Simulation summary

| Crystal | System | Theory | Remark | Result |
|---|---|---|---|---|
| the gas-phase protolysis VCl4 + CH3CH(CH3)OH → V(CH3CH(CH3)O)Cl3 + HCl | - | r2SCAN-D4//ωB97X-D3(BJ) | the same calculation in ωB97M-V missed its lab check on activation energies | enthalpy of activation at 298 K (doublet pathway, from separated reactants) -6.2 kJ mol⁻¹ |
| gas-phase protolysis Ir(acac)(cod) + (CH3)2NNH2 → Ir(CH3N(CH3)NH)(cod) + Hacac | Hacac: acetylacetone (enol), acac: acetylacetonate, cod: 1,5-cyclooctadiene | PBE0-D3(BJ)//ωB97X-D3(BJ) | the same calculation in ωB97M-V missed its lab check on activation energies; the saddle lies below the separated products | enthalpy of activation at 298 K (singlet pathway, from separated reactants) 62.8 kJ mol⁻¹ |
| gas-phase addition of N2H4 to RuOF4 to form Ru(NH2NH)(OH)F4 | - | r2SCAN-D4//ωB97X-D3(BJ) | not checked against measurements; spin-contaminated | enthalpy of activation at 298 K (singlet pathway, from separated reactants) 16.0 kJ mol⁻¹ |
| protonolysis reaction RhCl3 + HN(CH3)2 → Rh(N(CH3)2)Cl2 + HCl in the gas phase | - | PBE0-D3(BJ)//ωB97X-D3(BJ) | the same calculation in ωB97M-V missed its lab check on activation energies; a ground state's spin is unsure | activation enthalpy at 298 K relative to the separated reactants on the triplet surface -33.2 kJ mol⁻¹ |
| gas-phase ligand metathesis Sb(N(CH3)2)3 + SiH2Cl2 ⟶ Sb(N(CH3)2)2Cl + SiH2ClN(CH3)2 | - | PBE0-D3(BJ)//ωB97X-D3(BJ) | not checked against measurements; part of the path wasn't followed, so the barrier may be higher; a lower saddle may exist | enthalpy of activation at 298 K (singlet pathway, from separated reactants) 3.5 kJ mol⁻¹ |
| protonolysis reaction Ga(CH3)2I(g) + HI(g) → Ga(CH3)I2(g) + CH4(g) | - | CCSD(T)//ωB97X-D3(BJ) | the same calculation in ωB97M-V missed its lab check on activation energies; its basis overbinds saddles with such heavy atoms, so the barrier is probably too low | enthalpy of activation at 298 K (singlet pathway, from separated reactants) 35.4 kJ mol⁻¹ |
| gas-phase protonolysis (CH3C5H4)Pt(CH3)3 + PH3 → Pt(CH3)3(PH2) + CH3C5H5 | MeCpH: 1-methylcyclopentadiene | r2SCAN-D4//ωB97X-D3(BJ) | the same calculation in ωB97M-V missed its lab check on activation energies; the saddle lies below the separated products | enthalpy of activation at 298 K (singlet pathway, from separated reactants) 51.6 kJ mol⁻¹ |
| the gas-phase protolysis SiHCl2NH2 + NH3 → SiHCl(NH2)2 + HCl | - | PBE0-D3(BJ)//ωB97X-D3(BJ) | the same calculation in ωB97M-V missed its lab check on activation energies; the saddle lies below the separated products | enthalpy of activation at 298 K (singlet pathway, from separated reactants) 7.8 kJ mol⁻¹ |